According to HSE06 on r2SCAN+rVV10 geometries, a free-standing Hf<sub>0.5</sub>Zr<sub>0.5</sub>O<sub>2</sub> slab (parent phase: polar orthorhombic Pca21, orientation: (001), cation layers: 6) (polar axis c, Hf and Zr in alternate planes, with 2 HF taken up on each face per 26 Å² cell, faces named by its polarization as cut) (remark: not checked against measurements; the film left that phase as it relaxed, and what it became depends on the search; rough, as the bare film leaves this phase) has a mean HF uptake energy per molecule, relative to the adsorbate-free film (negative if downhill) of -2.068 eV.

According to r2SCAN on r2SCAN+rVV10 geometries, a freestanding ZrO<sub>2</sub> membrane with (100) faces and 8 cation layers, derived from the tetragonal P42/nmc polymorph (indexed on a 3.6 × 3.6 × 5.2 Å cell, with 2 × (O replaced by 2 F) on each face per 37 Å² cell) (remark: not checked against measurements; rough, as the bare film leaves this phase) has a substitution energy per O replaced with 2 F, relative to the clean slab, with HF as reactant and H<sub>2</sub>O as by-product (negative if exothermic) of -2.118 eV.

At the r2SCAN+rVV10 level, a free-standing HfO<sub>2</sub> slab (parent phase: polar orthorhombic Pca21, orientation: (001), cation layers: 6) (polar axis c, with 2 × (F⁻ added on the positive face and O replaced by F on the negative face) per 26 Å² cell, faces named by its polarization as cut) (remark: not checked against measurements; the film left that phase as it relaxed, and what it became depends on the search; rough, as the bare film leaves this phase) shows a reaction energy per pair of surface charges added to the bare film, consuming HF and releasing H<sub>2</sub>O (negative = favorable) of -3.057 eV.